With r²SCAN+rVV10, we obtain for cesium selenide (Cs2Se) (Fdd2, #43) a ΔEf of -1.2 eV/atom.

Calculations on zinc arsenide (Zn3As2) (P4_2/nmc, #137) with HSE yield a calculated band gap Eg of 0.3 eV. Measurements on Zn3As2 (α) find a band gap of 0.93 eV (298 K).

Calculations on Li3Mn4O8 (Cm) with a learned potential, on a structure that the potential relaxed and DFT didn't yield a MLIP-relaxed volume (no DFT relaxation) of 9.84 Å³/atom, a formation energy from a machine-learning potential on its own relaxed structure without DFT relaxation of -2.082 eV/atom and a ΔE_MLIP vs. competing phases (MLIP-relaxed, not DFT-relaxed) of 80 meV per atom.

With PBEsol+DMFT at 600 K, paramagnetic, we obtain for Sr4Fe3HfO12 (R-3) (double counting: following, kelvin: 600) a paramagnetic bandgap Eg calculated with DMFT of 0.3 eV, a maximum persistent local magnetic moment along one axis in the paramagnetic state (DMFT) of 3.8 Bohr magnetons and a highest DMFT-calculated instantaneous local moment along the quantization axis of 3.93 Bohr magnetons.

With r²SCAN+rVV10, we obtain for Cs3W2I9 (R3m, #160) a maximum on-site magnetic moment of 1.40 Bohr magnetons and a net magnetization of 0.08 T.

With GGA-PBE, we obtain for Cs2AgVTe4 (Fddd) a ΔEf of -0.6 eV/atom.

Calculations on BaInI3 (R3c, #161) with HSE yield a calculated direct band gap of 3.47 eV.

With r²SCAN, we obtain for tetragonal CsAuBr3 perovskite (I4/mmm) a modulus of rigidity of 7 GPa and an elastic modulus (E) of 18 GPa.